At the r2SCAN level, a Zn atom (bonded to 4 O; to 5 O without the defect; 3.72 Å from the defect) at an O vacancy (charge +2; the missing O was bonded to 2 In and 2 Zn; nearest metals In at 2.2 Å, Zn at 2.5 Å, Zn at 2.5 Å, In at 2.7 Å and In at 3.2 Å) in a-InZnO (In:Zn = 1:3) (remark: such values missed their lab check; a learned potential made the glass) shows a ⁶⁷Zn NQCC (C_Q) of -13.0 MHz and an EFG tensor asymmetry of 0.34.
According to r2SCAN, a Zn atom (bonded to 4 O at 1.91 to 2.09 Å) in amorphous In-Ga-Zn oxide (In:Ga:Zn = 2:2:1) (defect-free, quenched sample 6) (remark: such values missed their lab check; a learned potential made the glass; the sign means little, as η is near 1) has a ⁶⁷Zn NQCC (C_Q) of 19.8 MHz and an EFG tensor asymmetry of 0.95.
At the r2SCAN level, a Zn atom (bonded to 4 O; 3.84 Å from the defect) at an O vacancy (charge 0; the missing O was bonded to 2 Ga and 3 Zn; nearest metals Zn at 1.7 Å, Ga at 1.7 Å, Ga at 2.3 Å, Zn at 2.4 Å and Zn at 2.5 Å) in reduced-density amorphous InGaZnO4 (ρ = 5.53 g cm⁻³) (remark: such values missed their lab check; a learned potential made the glass; the sign means little, as η is near 1) shows a ⁶⁷Zn NQCC (C_Q) of 16.7 MHz and an EFG tensor asymmetry of 0.95.
According to HSE06 on r2SCAN geometries, a Zn atom (bonded to 4 O; 2.80 Å from the defect) at interstitial H (charge +1; as a hydroxyl; nearest metals Zn at 2.4 Å, Zn at 2.5 Å, Ga at 2.6 Å, In at 2.7 Å and In at 2.8 Å) in amorphous In-Ga-Zn oxide (In:Ga:Zn = 4:2:3) (remark: such values missed their lab check; a learned potential made the glass) has a ⁶⁷Zn NQCC (C_Q) of 13.7 MHz.
At the LAK on r2SCAN geometries level, a Zn atom (bonded to 4 O; 3.55 Å from the defect) at an O vacancy holding one H (charge +1; as H on metal; the missing O was bonded to 3 In; nearest metals In at 2.1 Å, In at 2.2 Å, In at 2.9 Å, In at 3.5 Å and Zn at 3.6 Å) in amorphous In-Zn oxide (In:Zn = 1:5) (remark: such values missed their lab check; a learned potential made the glass) shows a ⁶⁷Zn NQCC (C_Q) of 25.2 MHz.
At the r2SCAN level, a Zn atom (neighbours O at 1.96, 2.00 and 2.00 Å; H at 1.69 and 2.07 Å; nearest metal Ga at 2.94 Å; 1.69 Å from the defect) at an O vacancy holding two H (charge 0; as two H on metals; the missing O was bonded to 1 In, 1 Ga and 2 Zn; nearest metals Zn at 1.7 Å, Ga at 1.9 Å, Zn at 2.3 Å, In at 2.4 Å and Zn at 3.5 Å) in amorphous In-Ga-Zn oxide (In:Ga:Zn = 1:3:2) (remark: such values missed their lab check; a learned potential made the glass) shows a ⁶⁷Zn NQCC (C_Q) of -9.5 MHz and an EFG tensor asymmetry of 0.67.
At the LAK on r2SCAN geometries level, a Zn atom (bonded to 4 O at 1.87 to 2.01 Å) in a-InGaZnO (In:Ga:Zn = 3:1:2) (defect-free, quenched sample 5) (remark: such values missed their lab check; a learned potential made the glass) shows a ⁶⁷Zn NQCC (C_Q) of -14.1 MHz.
At the r2SCAN level, a Zn atom (bonded to 4 O; 2.69 Å from the defect) at an O vacancy holding two H (charge +2; as one H on metal and a hydroxyl; the missing O was bonded to 2 In and 2 Zn; nearest metals In at 2.2 Å, In at 2.6 Å, Zn at 2.7 Å, Zn at 3.0 Å and In at 3.8 Å) in a-InGaZnO (In:Ga:Zn = 2:1:2) (remark: such values missed their lab check; a learned potential made the glass; the structure isn't a minimum in HSE06; the sign means little, as η is near 1) shows a ⁶⁷Zn NQCC (C_Q) of -36.9 MHz and an EFG tensor asymmetry of 0.94.
According to LAK on r2SCAN geometries, a Zn atom (bonded to 4 O; 3.56 Å from the defect) at interstitial H (charge -1; as a hydroxyl; nearest metals Zn at 2.4 Å, Zn at 2.5 Å, In at 2.7 Å, Zn at 2.9 Å and Zn at 3.3 Å) in a-InGaZnO (In:Ga:Zn = 5:1:6) (remark: such values missed their lab check; a learned potential made the glass; it may ionize in a larger cell; metals trap two of the electrons, and in HSE06 such forms are almost never as stable as charge +1) has a ⁶⁷Zn NQCC (C_Q) of 23.5 MHz.
At the r2SCAN level, a Zn atom (bonded to 4 O; 2.96 Å from the defect) at an O vacancy (charge +2; the missing O was bonded to 1 Ga and 3 Zn; nearest metals Zn at 1.9 Å, Zn at 2.4 Å, Ga at 2.8 Å, Zn at 3.0 Å and Zn at 3.1 Å) in amorphous In-Ga-Zn oxide (In:Ga:Zn = 1:3:6) (remark: such values missed their lab check; a learned potential made the glass) shows a ⁶⁷Zn NQCC (C_Q) of 32.9 MHz and an EFG tensor asymmetry of 0.53.
According to LAK on r2SCAN geometries, a Zn atom (neighbours O at 1.90, 1.91, 1.98 and 2.11 Å; nearest metal In at 3.06 Å; 2.87 Å from the defect) at interstitial H (charge +1; as a hydroxyl; nearest metals In at 2.6 Å, In at 2.7 Å, Zn at 2.9 Å, In at 2.9 Å and In at 3.1 Å) in a-InGaZnO (In:Ga:Zn = 3:1:1) (remark: such values missed their lab check; a learned potential made the glass) has a ⁶⁷Zn NQCC (C_Q) of 33.7 MHz and an EFG tensor asymmetry of 0.13.
According to LAK on r2SCAN geometries, a Zn atom (bonded to 4 O; 3.80 Å from the defect) at interstitial H (charge -1; as H on metal; nearest metals Zn at 1.7 Å, Zn at 1.8 Å, In at 2.1 Å, Zn at 3.1 Å and Zn at 3.7 Å) in a-InZnO (In:Zn = 1:2) (remark: such values missed their lab check; a learned potential made the glass; usually not the lowest form at this charge; the sign means little, as η is near 1) has a ⁶⁷Zn NQCC (C_Q) of 17.3 MHz.
At the LAK on r2SCAN geometries level, a Zn atom (bonded to 4 O; to 5 O without the defect; 2.58 Å from the defect) at an O vacancy holding two H (charge +2; as one H on metal and a hydroxyl; the missing O was bonded to 1 In and 3 Zn; nearest metals Zn at 2.0 Å, Zn at 2.0 Å, In at 2.1 Å, Zn at 2.4 Å and Zn at 3.6 Å) in a-InGaZnO (In:Ga:Zn = 1:1:2) (remark: such values missed their lab check; a learned potential made the glass) shows a ⁶⁷Zn NQCC (C_Q) of -26.2 MHz.
According to HSE06 on r2SCAN geometries, a Zn atom (bonded to 4 O; 2.74 Å from the defect) at interstitial H (charge -1; as a hydroxyl; nearest metals Ga at 2.5 Å, Zn at 2.6 Å, Zn at 2.6 Å, In at 2.6 Å and Zn at 2.7 Å) in a-InGaZnO (In:Ga:Zn = 1:1:4) (remark: such values missed their lab check; a learned potential made the glass; it may ionize in a larger cell; metals trap two of the electrons, and in HSE06 such forms are almost never as stable as charge +1) has a ⁶⁷Zn NQCC (C_Q) of -15.2 MHz.
According to r2SCAN, a Zn atom (bonded to 5 O; to 4 O without the defect; 3.38 Å from the defect) at interstitial H (charge -1; as H on metal; nearest metals Ga at 1.7 Å, In at 2.1 Å, In at 2.4 Å, Zn at 2.8 Å and In at 3.0 Å) in a-InGaZnO (In:Ga:Zn = 1:2:1) (remark: such values missed their lab check; a learned potential made the glass; usually not the lowest form at this charge; includes a lasting rearrangement of the glass; the sign means little, as η is near 1) has a ⁶⁷Zn NQCC (C_Q) of 24.1 MHz and an EFG tensor asymmetry of 0.92.
At the r2SCAN level, a Zn atom (bonded to 4 O; 3.08 Å from the defect) at an O vacancy (charge +2; the missing O was bonded to 1 Ga and 3 Zn; nearest metals Ga at 2.1 Å, Zn at 2.2 Å, Zn at 2.4 Å, Zn at 3.1 Å and Zn at 3.1 Å) in a-GaZnO (Ga:Zn = 1:2) (remark: such values missed their lab check; a learned potential made the glass) shows a ⁶⁷Zn NQCC (C_Q) of -24.3 MHz and an EFG tensor asymmetry of 0.67.